Si32P4O74 supercell representing PSG with Si/P = 8, reaction P-O + H2S → P-SH + H-O of one molecule with one P-O bond, single representative site, bond length 1.56 Å, bond angle 153° at the leaving O, nearest neighbors 4 O for the attacked P and 1 P and 1 Si for the leaving O by r²SCAN on r²SCAN+rVV10 geometries (remark: not checked against measurements; the glass is a bond-switching model) -> pre-reaction complex (PRC) formation energy from the free gas molecule and the empty glass host 0.65 eV